DFT results

We ran SG4 on a neutral vacant Ga site (VGa) in Zr4AuGaN2 in P-6m2, hexagonal (supercell size: 32 atoms, reference: pure elements) (remark: doubtful: it includes the strain energy of another functional's geometry) and found that its defect formation energy is 3.17 eV.
When a neutral Se-on-Mo antisite (next to 6 S) in WMo3S4Se4 in P-6m2 (36-atom cell, from the pure elements) is calculated with TM (remark: doubtful: it includes the strain energy of another functional's geometry), the defect formation energy is 5.49 eV.
When a neutral vacant Ba site (VBa) in Ba3Pd4Au4 in I-42m, tetragonal (supercell size: 33 atoms, reference: pure elements) is calculated with PET-OMAD-S (machine-learned potential), the defect formation energy is 2.95 eV.
We ran mBEEF on a neutral Cd-on-Pb antisite (CdPb) (site 2 of 4) in Pb4Cd2SnTe7 in Cm, monoclinic (supercell size: 42 atoms, reference: pure elements) (remark: doubtful: it includes the strain energy of another functional's geometry) and found that its defect formation energy is 0.25 eV.
We ran PBEsol on a neutral vacant Mo site (Va_Mo) (site 2 of 3) in VMo3Ga2C2 in P3m1, trigonal (supercell size: 32 atoms, reference: pure elements) and found that its defect formation energy is 1.34 eV.
When a neutral Ni-on-Mo antisite (NiMo) in MoNi2Si2 in P4/mbm, tetragonal (supercell size: 30 atoms, reference: pure elements) is calculated with HSE06 (remark: doubtful: it includes the strain energy of another functional's geometry), the defect formation energy is 0.45 eV.
When a neutral B interstitial defect (B_i) in Nb2Cr in I4/mmm, tetragonal (27-atom simulation cell, Nb-rich chemical potentials) is calculated with r2SCAN, the defect formation energy is 0.20 eV.
When a neutral vacant Sn site (VSn) (2-fold site) in Sn2Ge2STe3 in Pm, monoclinic (supercell size: 32 atoms, reference: pure elements) is calculated with LDA (remark: doubtful: it includes the strain energy of another functional's geometry), the defect formation energy is 1.16 eV.
When a neutral Hg-on-Zn antisite (HgZn) (site 1 of 2) in MgHg2Zn2Te5 in Cm, monoclinic (supercell size: 30 atoms, reference: pure elements) is calculated with PET-MAD-S 1.6 (machine-learned potential), the defect formation energy is 0.64 eV.
When a neutral vacant In site (VIn) (10-fold site) in NiIn5 in I4/mcm, tetragonal (24-atom simulation cell, In-rich chemical potentials) is calculated with r²SCAN+rVV10 (remark: doubtful), the defect formation energy is 0.51 eV.
We ran r2SCAN on a neutral Sn self-interstitial (Sn_i) in Nb4AgSnC2 in P-6m2, hexagonal (supercell size: 32 atoms, reference: pure elements) and found that its defect formation energy is 0.04 eV.
When a neutral Pd-on-Pt antisite (PdPt) (site 1 of 2) in Ba6Pt2PdAu in R3, rhombohedral (supercell size: 30 atoms, reference: pure elements) is calculated with MACE-MPA-0 (machine-learned potential), the defect formation energy is 0.55 eV.
We ran r²SCAN+D3(BJ) on a neutral H interstitial in Ti4MoSi3 in Cmmm (32-atom cell, from the pure elements) and found that its defect formation energy is -0.39 eV.
We ran HSE06 on a neutral vacant O site (VO) (site 1 of 8) in BaSr3Zr4O12 in Pm, monoclinic (supercell size: 40 atoms, reference: pure elements) (remark: doubtful: it includes the strain energy of another functional's geometry) and found that its defect formation energy is 6.77 eV.
When a neutral vacant Cs site (VCs) (site 2 of 2) in Cs3As2Cl9 in P-3m1, trigonal (supercell size: 28 atoms, reference: pure elements) is calculated with AM05 (remark: doubtful: it includes the strain energy of another functional's geometry), the defect formation energy is 5.37 eV.
We ran r²SCAN+rVV10 on a neutral vacant In site (VIn) (next to 3 P and 1 Sb) in In4P2AsSb in P3m1, trigonal (supercell size: 32 atoms, reference: pure elements) (remark: doubtful) and found that its defect formation energy is 3.39 eV.